## BaBiS2F in P4/nmm, (101) surface, 11.8 Å film
PBEsol results
specific surface energy: 0.53 J/m²

## PbPdLa in P$\bar{6}$2m, (10$\bar{1}$0) surface, 13.4 Å film
SevenNet-l3i5 (machine-learned potential) results
specific surface energy: 0.72 J/m²

## InAgAu in I4mm
PBEsol results
unit-cell parameter a: 3.169 Å
c-axis lattice parameter: 11.05 Å

## GaPt$_2$Fe in I4/mmm, (1 0 0) surface, 3.9 Å film
PBEsol+SOC results
specific surface energy: 1.98 J/m²